Compound	Space group	Functional	Result
Zr2WCo3	R-3m, rhombohedral	DFT-r2SCAN	average Bader charge of Zr 1.42 e; average Bader charge of W -0.57 e; average Bader charge of Co -0.75 e
InGa4Te7	Pmn21	r²SCAN+rVV10	average Bader charge of In 0.64 e; average Bader charge of Ga 0.67 e; average Bader charge of Te -0.48 e
CaLaNiCu	Amm2, orthorhombic	DFT-r2SCAN	average Bader charge of Ca 1.29 e; average Bader charge of La 1.14 e; average Bader charge of Ni -1.26 e; average Bader charge of Cu -1.17 e
Sr3Ce2ZrP6	C2/m, monoclinic	r²SCAN+rVV10	average Bader charge of Sr 1.42 e; average Bader charge of Ce 1.71 e; average Bader charge of Zr 1.93 e; average Bader charge of P -1.60 e
Nb6SnTe	Pm-3	DFT-r2SCAN	average Bader charge of Nb 0.35 e; average Bader charge of Sn -0.92 e; average Bader charge of Te -1.19 e
Y2Rh6P	Fm-3m	DFT-r2SCAN	average Bader charge of Y 1.74 e; average Bader charge of Rh -0.59 e; average Bader charge of P 0.08 e
La8Si5Bi	I-4	DFT-r2SCAN	average Bader charge of La 1.38 e; average Bader charge of Si -1.89 e; average Bader charge of Bi -1.58 e
Ba6As2NS	P21/c	r²SCAN+rVV10	average Bader charge of Ba 1.20 e; average Bader charge of As -1.92 e; average Bader charge of N -1.87 e; average Bader charge of S -1.50 e
monazite-type AmPO4	-	DFT-r2SCAN	average Bader charge of Am 2.26 e; average Bader charge of P 3.87 e; average Bader charge of O -1.53 e
Tl4Y3NpS8	R-3m, rhombohedral	r²SCAN+rVV10	average Bader charge of Tl 0.61 e; average Bader charge of Y 2.01 e; average Bader charge of Np 1.88 e; average Bader charge of S -1.29 e
C2H7I3N2O2	P21/c, monoclinic	r²SCAN+rVV10	average Bader charge of C 1.52 e; average Bader charge of H 0.39 e; average Bader charge of O -1.24 e; average Bader charge of N -1.27 e; average Bader charge of I -0.25 e
C30H26Co3O16	P-1, triclinic	r²SCAN+rVV10	average Bader charge of Co 1.44 e; average Bader charge of H 0.29 e; average Bader charge of C 0.27 e; average Bader charge of O -1.24 e